| Formula | Symmetry | Case | Functional | DOS near EF (about ±0.4 eV) [states/eV per atom] |
|---|---|---|---|---|
| HfMo₂V | No. 10 | Ta_V, 12.5% Ta | rev-vdW-DF2 | 1.018 |